Computed values

## Na4AgF3Br2 (Immm), -1% uniaxial strain along [010]
DFT (PBEsol) results
longest distance from Br to its first shell of neighbours: 3.039 Å
mean transverse strain: 0.204 %